DFT results

According to r2SCAN, LiSe4Ta2 in Pmma has a volumetric mass density of 7.95 g/cm^3, an energy relative to competing phases of -10 meV/atom, a cohesive energy of the solid of 5.04 eV/atom and a density of states at the Fermi level of 0.19 per eV per atom.

According to r2SCAN, S4Y3 in I4/mmm has a shear modulus of 48 GPa and a Young's modulus E of 121 GPa.

According to r2SCAN+rVV10, GaNb4Se9 in P3m1 has an average volume per atom of 29.6 Å³/atom.

According to r2SCAN, Cd2Zn3I8 in P21/m has an electronic part of the relative permittivity at the r²SCAN level of 4.61.

At the r2SCAN+rVV10 level, the AsOsSe (100) surface in P21/c shows a γ_surf of 1.49 J/m^2.

According to BEEF-vdW, ErNiSc in Pm has an average volume per atom of 20.9 Å³/atom.

According to PET-MAD, in a cluster expansion on structures that the potential relaxed and DFT didn't, N2OSi2 in Ima2 (pair: N O) has an antisite fraction at 1000 K from an MLIP-based cluster expansion of 0.0 % and an ordering energy from an MLIP-based cluster expansion of 275 meV/atom.

According to r2SCAN, Hf2RuTl2 in I4/mmm has a calculated energy gap of 0.00 eV.